Simulation summary

Compound; Functional; Remark; ΔE of reaction with adsorbates at infinite separation [eV]
the reaction cyclo[C(CH2CH3)(O)CHCHCHCH]* → CH3CH2C(O)CHCHCHCH* on Ru(0001); rev-vdW-DF2; not checked against measurements; -0.58
elementary step *MoOCl4 + *SiH3 → *MoOCl3 + *SiH3Cl on the Mo(110) surface; optB88-vdW//rev-vdW-DF2; this method puts whole depositions too far uphill; -0.06